Simulation summary

Calculations on ZrSSe in P2/m, no. 10 with PBE+D3(BJ) yield a Zr-site bond length averaged over the 6 nearest neighbours of 2.622 angstrom.

Calculations on ZrGeSi2O8 in C2/m, no. 12 with DFT (PBEsol) yield a Zr-site bond length averaged over the 6 nearest neighbours of 2.055 angstrom.

Calculations on ZrPtSe4 in P21/m with rev-vdW-DF2 yield a Zr-site bond length averaged over the 6 nearest neighbours of 2.695 angstrom.

With PBE+D3(BJ), we obtain for ordered ZrSe1.5S0.5 in Cm, no. 8 a Zr-site bond length averaged over the 6 nearest neighbours of 2.654 angstrom.

Calculations on Zr2SSe2Te in Cm, no. 8 with PBE+D3(BJ) yield a Zr-site bond length averaged over the 6 nearest neighbours of 2.701 angstrom.

With DFT (PBEsol), we obtain for HfW2ZrO8 in P2/m, no. 10 a Zr-site bond length averaged over the 6 nearest neighbours of 2.130 angstrom.

Calculations on Zr3CN2 in C2/m with r2SCAN meta-GGA yield a Zr-site bond length averaged over the 6 nearest neighbours of 2.314 angstrom.

Calculations on ZrTi2N3 in P-3m1, no. 164 with DFT (PBE) (remark: doubtful) yield a Zr-site bond length averaged over the 6 nearest neighbours of 2.258 angstrom.

Calculations on Zr2TiN3 in P2/m with DFT (PBE) yield a Zr-site bond length averaged over the 6 nearest neighbours of 2.263 angstrom.

With DFT-LDA, we obtain for BaCaZr2O6 in Pm a Zr-site bond length averaged over the 6 nearest neighbours of 2.075 angstrom.

With rev-vdW-DF2, we obtain for ZrSnSe4 in P2/m, no. 10 a Zr-site bond length averaged over the 6 nearest neighbours of 2.710 angstrom.

Calculations on Cr2HfZrN4 in P2/m with DFT (PBE) yield a Zr-site bond length averaged over the 6 nearest neighbours of 2.241 angstrom.